When Cl substituting for O neighboring S substituting for O in β-Ga2O3 (space group No. 12) is calculated with HSE06 (remark: Cl_O–S_O(+5) may not be converged), the transition level above valence band (+5/+3) is 0.97 eV and the transition level below conduction band (+5/+3) is 3.22 eV.
We ran r²SCAN with HSE06 band edges on chalcopyrite GaAgS2 and found that its p type limit above valence band is -0.17 eV and its n type limit below conduction band is 0.61 eV.
When a (001)-oriented CoTa4P surface (space group No. 124) (CoP-terminated, with 4 Ta beneath) is calculated with r2SCAN, the work function is 4.19 eV.
We ran r2SCAN on a (100)-oriented Pt2YSi2 surface (space group No. 129) (Pt2YSi2-terminated, with Pt2YSi2 beneath) and found that its tensile surface stress averaged over directions is 2.8 N/m.
We ran r2SCAN on a (001)-oriented Nb2TaB4 surface (space group No. 71) (Nb-terminated, with B beneath) and found that its work function is 3.96 eV.
We ran r²SCAN+U on a chemically disordered alloy of Ni0.25Mn0.75TiO3 (space group No. 148) and found that its mean sizes of spin moments in atomic spheres (Mn) is 4.14 μB and its mean sizes of spin moments in atomic spheres (Ni) is 1.70 μB.
When Pr substituting for Bi in Bi2BaB4O10 (space group No. 14) (Wyckoff position 4e at (0.48, 0.18, 0.62)) is calculated with r²SCAN with HSE06 band edges (remark: further charges may be stable), the zero phonon line (electron capture at charge +1) is 3.88 eV, the relaxation energy (electron capture at charge +1) is 1.20 eV, the mean phonon energy (electron capture at charge +1) is 73 meV, the lower bound on the Huang Rhys factor (electron capture at charge +1) is 16.4, the classical barrier to nonradiative capture (electron capture at charge +1) is 1.50 eV and the emission peak if radiative (electron capture at charge +1) is 2.68 eV.
When Hf substituting for Sc in Sc2Se3 (space group No. 70) (Wyckoff site 16g, x = 0.12, y = 0.12, z = 0.04, growth conditions minimizing the defect's E_form) is calculated with r²SCAN with HSE06 band edges (remark: further charges may be stable), the formation energy with Fermi level at valence band top (charge +1) is -1.36 eV and the formation energy with Fermi level at valence band top (charge 0) is 0.09 eV.
We ran HSE06 on a (101)-oriented chalcopyrite InAgSe2 surface (Ag-terminated, with Se and Ag beneath, from the bulk band edges) and found that its ionization energy is 5.85 eV.
We ran r²SCAN+U on Mo2La2O7 (space group No. 58) and found that its nearest neighbours (Mo–O) is 1.98 Å and its nearest neighbours (La–O) is 2.34 Å.
We ran r²SCAN+rVV10 with HSE06 band edges on antisite S on the Se sublattice in In2Se2S (space group No. 12) (Wyckoff position 4i (0.1, 0, 0.81)) (remark: The perfect crystal gains by a distortion that a defect or a carrier set off in another calculation, so it is probably unstable at 0 K, and these numbers are for the undistorted form) and found that its unpaired electrons (charge +1) is 1 and its unpaired electrons (charge 0) is 0.00.
We ran r2SCAN on a (011)-oriented Cr2Na2O7 surface (space group No. 2) (O-terminated, with O and 2 O beneath) and found that its filled surface states above valence top is 0.33 eV and its tensile surface stress averaged over directions is 0.0 N/m.